DFT results

Compound  Symmetry  Functional  Remark  Result
Ra2FeNbO6  I4/mmm  DFT-r2SCAN  -  highest magnetic moment on any atom 3.80 μB; saturation magnetisation μ_0M_s 0.00 T; energy change from FM to the most stable non-FM ordering -117 meV per magnetic atom
GdNpO4  P4/mmm  DFT-r2SCAN  the magnetic order is undecided  highest magnetic moment on any atom 6.87 μB; saturation magnetisation μ_0M_s 1.36 T; energy change from FM to the most stable non-FM ordering 0.0 meV per magnetic atom
MoO(PO4)  P4/n  DFT-r2SCAN  -  highest magnetic moment on any atom 0.40 μB; saturation magnetisation μ_0M_s 0.00 T; energy change from FM to the most stable non-FM ordering -1 meV per magnetic atom
BaIr2  Fd-3m  DFT-r2SCAN  -  highest magnetic moment on any atom 0.28 μB; saturation magnetisation μ_0M_s 0.10 T; Fermi-level spin polarization magnitude 4 %; energy change from FM to the most stable non-FM ordering 6 meV per magnetic atom
GdY2Cd3  P4/mmm  DFT-r2SCAN  -  highest magnetic moment on any atom 7.40 μB; saturation magnetisation μ_0M_s 0.60 T; Fermi-level spin polarization magnitude 15 %; energy change from FM to the most stable non-FM ordering 8 meV per magnetic atom
NbRuAs  Ima2  DFT-r2SCAN  -  highest magnetic moment on any atom 0.08 μB; saturation magnetisation μ_0M_s 0.02 T; Fermi-level spin polarization magnitude 14 %; energy change from FM to the most stable non-FM ordering 0.0 meV per magnetic atom
Y5Cl  P-3m1  DFT-r2SCAN  the magnetic order is undecided  highest magnetic moment on any atom 0.15 μB; saturation magnetisation μ_0M_s 0.00 T; Fermi-level spin polarization magnitude 0.0 %
L12 CrCo3  Pm-3m  DFT-PBE  -  highest magnetic moment on any atom 1.80 μB; saturation magnetisation μ_0M_s 0.23 T; Fermi-level spin polarization magnitude 88 %